Simulation summary

The (Te_As + Ga_As) complex in GaAs (charge 0, spin 1/2, about Cs symmetry, nucleus: Ga with 1 Ga at 2.39 Å, 2 As at 2.44 Å and 1 Te at 2.77 Å, 2.39 Å from the atom with the most spin) was studied in PBEsol on HSE06 geometries (remark: the isotropic part lacks core polarization), where its ⁶⁹Ga isotropic hyperfine coupling equals 183 MHz and its b(⁶⁹Ga) (axial hf term, A∥ = a + 2b) equals 9.41 MHz.

Within DFT-HSE06, Fe on Ga's site next to interstitial N in wurtzite GaN in P63mc (charge +1, spin 5/2, about C1 symmetry, nucleus: Ga with 4 N at 1.93 to 1.96 Å, 3.17 Å from the atom with the most spin) (remark: a state with opposed spins is lower; not HSE06's ground state; the isotropic part lacks core polarization) is found to have a ⁶⁹Ga isotropic hyperfine coupling of 6.21 MHz and a b(⁶⁹Ga) (axial hf term, A∥ = a + 2b) of 0.96 MHz.

The (Vac_P + Zn_Ga) complex in GaP (charge +1, spin 1/2, about C3v symmetry, nucleus: Ga with 4 P at 2.36 to 2.39 Å, 3.68 Å from the atom with the most spin, mean of 6 alike) was studied in DFT-HSE06 (remark: this charge is never the stable one; the isotropic part lacks core polarization), where its ⁶⁹Ga isotropic hyperfine coupling equals 31.2 MHz and its b(⁶⁹Ga) (axial hf term, A∥ = a + 2b) equals 1.74 MHz.

Ca on Ga's site next to Li on Ga's site in β-Ga2O3 in C2/m (charge 0, spin 1/2, on the Ga site with 4 O at a mean 1.84 Å and the Ga site with 6 O at a mean 2.00 Å, about C1 symmetry, nucleus: Ga with 4 O at 1.79 to 2.00 Å, 2.77 Å from the atom with the most spin) was studied in DD-PBE0 on HSE06 geometries (remark: the isotropic part lacks core polarization), where its ⁶⁹Ga isotropic hyperfine coupling equals -26.9 MHz and its b(⁶⁹Ga) (axial hf term, A∥ = a + 2b) equals 1.43 MHz.

Within PBEsol on HSE06 geometries, technetium substituting for gallium in IGZO in P2/m (Ga and Zn ordered in rows, charge 0, spin 2, about Cs symmetry, nucleus: Ga with 5 O at 1.84 to 2.23 Å, 3.41 Å from the atom with the most spin, mean of 2 alike) (remark: the isotropic part lacks core polarization) is found to have a ⁶⁹Ga isotropic hyperfine coupling of 47.4 MHz and a b(⁶⁹Ga) (axial hf term, A∥ = a + 2b) of 1.32 MHz.

Within PBEsol on HSE06 geometries, the (N_O + Ga_Al) complex in α-Al2O3 in R-3c (charge 0, spin 1/2, about C1 symmetry, nucleus: Ga with 1 N at 1.89 Å and 5 O at 1.90 to 2.09 Å, part of the defect, 1.89 Å from the atom with the most spin) (remark: the isotropic part lacks core polarization) is found to have a ⁶⁹Ga isotropic hyperfine coupling of -80.8 MHz and a b(⁶⁹Ga) (axial hf term, A∥ = a + 2b) of 3.88 MHz.

The (N_O + Ga_Hf) complex in HfZrO4 in Pc (polar orthorhombic phase, Hf and Zr in alternate (001) planes, charge +3, spin 1/2, on the O site with 1 Hf and 2 Zr at a mean 2.11 Å, about C1 symmetry, nucleus: Ga with 4 O at 1.84 to 1.97 Å and 1 N at 1.93 Å, part of the defect, 1.93 Å from the atom with the most spin) was studied in r²SCAN on HSE06 geometries (remark: the isotropic part lacks core polarization; in a test radical the isotropic part was over 25% off the all-electron value), where its ⁶⁹Ga isotropic hyperfine coupling equals 153 MHz and its b(⁶⁹Ga) (axial hf term, A∥ = a + 2b) equals 14.2 MHz.

Ga on Sn's site next to Zn on Sn's site in rutile SnO2 in P42/mnm (charge -2, spin 1/2, about Cs symmetry, nucleus: Ga with 6 O at 1.93 to 2.09 Å, part of the defect, 2.09 Å from the atom with the most spin) was studied in r²SCAN on HSE06 geometries (remark: the isotropic part lacks core polarization; in a test radical the isotropic part was over 25% off the all-electron value), where its ⁶⁹Ga isotropic hyperfine coupling equals -48.8 MHz and its b(⁶⁹Ga) (axial hf term, A∥ = a + 2b) equals -0.64 MHz.